LAK on r2SCAN geometries gives a Zn atom (neighbours O at 1.89, 1.96 and 2.16 Å; H at 1.69 Å; nearest metal Ga at 2.64 Å; 1.69 Å from the defect) at an O vacancy holding one H (charge 0; as H on metal; the missing O was bonded to 2 In, 1 Ga and 1 Zn; nearest metals Zn at 2.1 Å, In at 2.2 Å, In at 2.2 Å, Ga at 2.2 Å and Zn at 3.4 Å) in amorphous multicomponent oxide with In, Ga and Zn cations in a mole ratio of 2:1:3 (remark: a learned potential made the glass; this form is never the stable one in HSE06) a net s spin on the atom (in its PAW sphere) of 0.010 electrons, a net p spin on the atom (in its PAW sphere) of 0.015 electrons and a net d spin on the atom (in its PAW sphere) of 0.006 electrons.
B3LYP-D4/C-PCM predicts that the second transition state in the aqueous cleavage of the Ga-P bond of Ga(OH)2(H2O)-PH2 (a cluster model of GaP) by acid hydrolysis with H3O⁺ (no further explicit waters, etchant at 1 mol/L, hydrolysis; at this point: Ga-P breaks) has a Ga-P distance (bond to the leaving group) of 3.566 Å and a magnitude of the imaginary frequency of 79 cm-1.
r2SCAN+rVV10 predicts that H2 adsorbed on a full inhibitor layer of ethanol (bound by EtOH → C2H5O* + ½ H2; 5.9 per nm²) on bare Mo(110) slab (1.54 nm² supercell) (remark: the reference surface relaxed to a lower form) has a change in the cell's dipole moment on adsorption (positive if its positive end points outward) of -0.01 e Å, a change in work function on adsorption of 0.01 eV, a zero-point correction to the adsorption energy of 0.03 eV and a harmonic entropy of adsorption (250 °C, 1 bar) of -51 J/(mol K).
r2SCAN-D4//ωB97X-D3(BJ) gives the gas-phase dissociation PFCl → PCl + F (remark: not checked against measurements) a bond dissociation energy at 0 K of 4.83 eV.
r²SCAN predicts that Gaᵢ migration in titanium disilicide in Fddd, no. 70 (a is the shortest and c the longest lattice vector) (remark: not checked against measurements) has a migration barrier (along [100]) of 0.51 eV, a migration barrier (in all three dimensions) of 0.59 eV, a solution energy at the highest saddle (against bulk Ga) of 3.22 eV, an energy of the true interstitial above the lowest form, where it takes a host atom's site of 0.20 eV and a migration barrier as a true interstitial, never resting on a host atom's site of 0.38 eV.
HSE06 predicts that a defect pair of a nitrogen-for-oxygen substitution and a nitrogen-for-oxygen substitution in alpha-alumina in R-3c, no. 167 (charge +1, spin 1/2, about C1 symmetry, nucleus: Al with 5 O at 1.84 to 1.99 Å and 1 N at 1.93 Å, 1.93 Å from the atom with the most spin) (remark: the isotropic part lacks core polarization) has an isotropic ²⁷Al hyperfine coupling a of -13.4 MHz and an axial ²⁷Al hyperfine coupling b (A∥ = a + 2b) of 1.47 MHz.
RPBE//rev-vdW-DF2 gives the reaction Ru(EtCp)(dmpd)* → Ru(CH3C(CH2)CHC(CH2)CH2)(EtCp)* + H* on Ru(10-15) (dmpd: 2,4-dimethylpentadienyl) (remark: the barrier may be far too high, as the path may not begin at the reactant's lowest pose) an activation barrier from the adsorbed reactant of 1.17 eV and an energy of the transition state relative to the gas-phase reactant of -0.37 eV.
rev-vdW-DF2 predicts that CH₃C(CH)CH₂(a) → CH₃C(C)CH₂(a) + H(a) on the Al-terminated (110) face of Al₃Ta (remark: this method missed its lab check) has an activation barrier from the adsorbed reactant of 0.79 eV.